When 1.5×10²¹ cm⁻³ Al-doped Si3Ge (P-4m2 host, Si-site dopant fraction 4.17%) (ordered alloy, periodic array of neutral dopants, site beside 2 Si and 2 Ge, at the undoped r2SCAN lattice, site symmetry mm2, no spin-orbit coupling) is calculated with r2SCAN (remark: the same calculation in HSE06 missed its lab check; another form is close in energy, and other methods may prefer it), the computed doping-induced band gap change between the host-like band edges is -0.087 eV.

We ran PBEsol ΔSCF on r2SCAN+rVV10 geometries on an Al atom (bonded to 3 C) of gaseous trimethylaluminium (AlMe3) (isolated molecule) (remark: its lab check passed, but lacked some of these elements; its calibration, in a metal, may not carry over) and found that its aluminum 2p3/2 ionisation energy referred to the vacuum level and calibrated against one measured line is 79.32 eV.

We ran r2SCAN with HSE06 band edges + a hydrogenic model with r2SCAN's band mass on Sb on Ti's site in anatase TiO2 (space group I41/amd) (in the growth that favours it most, with chemical potentials relative to the elements of -0.57 eV for Sb and -6.08 eV for Ti) (remark: not checked against measurements) and found that its formation energy in the 0 charge state with the Fermi level at the valence band maximum is 0.96 eV.

We ran r2SCAN on Ta3S2 (tantalum sulfide) (space group Aem2, No. 39) (r2SCAN structure, axes c < a < b) (remark: its Fermi surface is small, so slight doping could change this greatly) and found that its Sharvin conductance per unit area through the (001) plane is 0.0301 ×10¹⁵ S/m², its Sharvin conductance per unit area through the (100) plane is 0.0326 ×10¹⁵ S/m², its Sharvin conductance per unit area through the (010) plane is 0.0109 ×10¹⁵ S/m², its Sharvin conductance per unit area through the (110) plane is 0.0303 ×10¹⁵ S/m², its Sharvin conductance per unit area through the (101) plane is 0.0328 ×10¹⁵ S/m² and its Sharvin conductance per unit area through the (011) plane is 0.0291 ×10¹⁵ S/m².

When the gas-phase dissociative ionization e⁻ + acac → CH3C(O)CHCO⁺ + CH3 + 2 e⁻ (parent molecule: the neutral radical of the acetylacetonato ligand) is calculated with PBE0-D3(BJ)//ωB97X-D3(BJ) (remark: not checked against measurements), the thermochemical threshold at 0 K is 10.65 eV.

We ran r2SCAN with HSE06 band edges on substitutional Bi on the Si site in α-trisilicon tetranitride (on the 6c site with 4 N neighbours at a mean 1.74 Å, in the growth that favours it most, with chemical potentials relative to the elements of 0 eV for Bi and -1.6 eV for Si) (remark: not converged with the cell's size; an unsure finite-size correction; not checked against measurements) and found that its formation energy in the -3 charge state with the Fermi level at the valence band maximum is 19.78 eV and its formation energy in the -4 charge state with the Fermi level at the valence band maximum is 25.78 eV.

When a C atom (bonded to 3 H and N; one of 6 alike) of intact adsorbed Al(NMe2)3 on bare Si(100), with buckled dimers (p(2×2)) (coverage 0.85 per nm²) is calculated with r2SCAN+rVV10, the minimum bond distance r_min(C–H) is 1.09 Å, the length of the longest carbon–hydrogen bond is 1.10 Å, the C–N bond length is 1.48 Å and the vertical offset Δz from the highest non-H atom of the pre-adsorption surface is 2.0 Å.

We ran r2SCAN + a Boltzmann size-effect model on AlTi2N MAX phase ((10-10) top surface, current along [-12-10], single crystal with fully diffuse surfaces) (remark: not checked against measurements; its bulk resistivity comes from a calculation that missed its lab check) and found that its thin-film resistivity at 295 K and 5 nm thickness is 28.8 micro-ohm cm, its thin-film resistivity at 295 K and 10 nm thickness is 22.5 micro-ohm cm and its thin-film resistivity at 295 K and 20 nm thickness is 19.0 micro-ohm cm.

We ran r2SCAN+rVV10 on single Cr atom on a freestanding h-BN sheet, one layer thick, with one B atom removed (where it lands, in a periodic sheet of 71 atoms) and found that its HOMO energy referenced to vacuum at the atom-bearing face is -5.04 eV and its absolute LUMO level on the vacuum scale, atom side is -2.24 eV.

We ran harmonic transition-state theory on RPBE//rev-vdW-DF2 on the step Pt(CH3)* + H* ⟶ CH4* + Pt* on the Pt(111) slab (remark: the saddle is only one stage's, and another may be higher; DFT didn't follow the whole path) and found that its log10 of the forward rate constant in site⁻¹ s⁻¹ at 200 °C and unit coverages is 9.1, its log10 of the forward rate constant in site⁻¹ s⁻¹ at 300 °C and unit coverages is 9.8, its log10 of the forward rate constant in site⁻¹ s⁻¹ at 400 °C and unit coverages is 10.4 and its log10 of the reverse rate coefficient in s⁻¹ per surface site at 300 °C, for unit coverages of the reacting species is 10.6.

When Cu on C's site in C (space group Fd-3m) (net spin 2 μB at charge +1 and 3 μB at charge 0) is calculated with HSE06 (remark: the spin is unsure; from an extrapolated curve; such barriers missed their lab check, and real ones can be far lower), the classical thermal barrier for hole capture from the 1D configuration-coordinate model, starting charge state 0 is 0.68 eV.

We ran harmonic transition-state theory on rev-vdW-DF2 on the dissociation of adsorbed MoBr4 into adsorbed MoBr3 and Br on Mo/N-terminated β-Mo2N(001) (remark: this method missed its lab check on barriers; it probably has a faster way to split; a reactant or product has no intact minimum) and found that its log10 of the forward rate constant in s⁻¹ at 200 °C is 8.0, its log10 of the forward rate constant in s⁻¹ at 300 °C is 8.9, its log10 of the forward rate constant in s⁻¹ at 400 °C is 9.5 and its log10 of the probability of reaction per surface impingement from the gas at 300 °C is 0.0.

We ran HSE06 on Li2PtSb (lithium platinum antimonide) (space group F-43m, No. 216) (r2SCAN structure) and found that its ρ₀λ product (constant mean free path approximation) is 11.6 ×10⁻¹⁶ Ω m².

When the asymmetric 33.6° grain boundary (-2 -13 5)/(-3 -3 2) (Σ33) in CsCl-type NiAl is calculated with r2SCAN, the excess volume per unit interface area is 0.32 Å, the shortest Al–Al interatomic distance is 2.47 Å, the minimum Al–Ni separation is 2.33 Å and the shortest Ni–Ni interatomic distance is 2.37 Å.

We ran ωB97X-D3(BJ) on gaseous LaCl3(SMe2)⁻ (doublet, anion of: trichloro(dimethyl sulfide)lanthanum) and found that its Hirshfeld charge q(La) is 0.21 e, its minimum Hirshfeld charge on a single Cl atom is -0.43 e, its maximum Hirshfeld atomic charge q_max(Cl) is -0.41 e, its Hirshfeld charge on the dimethyl sulfide ligand is 0.03 e, its La Hirshfeld spin population is 0.84 and its lowest Hirshfeld spin population among the chlorine atoms is 0.01.

When the Hf(SH)3⁺ + SH⁻ channel in the electron-impact ion-pair dissociation of gas-phase Hf(SH)4 is calculated with B2GP-PLYP-D3(BJ)//ωB97X-D3(BJ) (remark: not checked against measurements), the thermochemical threshold at 0 K is 8.93 eV.